Computed values

PET-OMat-S (machine-learned potential) run on ordered Hf0.5Ti0.5Ag2Al (P-6m2, #187) finished: polycrystalline shear modulus in the Voigt-Reuss-Hill approximation = 42.51 GPa, VRH Young's modulus = 112.8 GPa, c11 = 159.2 GPa, c12 = 87.13 GPa, c13 = 73.16 GPa, c33 = 193.2 GPa
MACE-MPA-0 (machine-learned potential) run on Ru2Ir3Ag (P4/mmm, #123) finished: polycrystalline shear modulus in the Voigt-Reuss-Hill approximation = 123.1 GPa, VRH Young's modulus = 318.1 GPa, c11 = 565.8 GPa, c12 = 105.9 GPa, c13 = 163.2 GPa, c33 = 339.4 GPa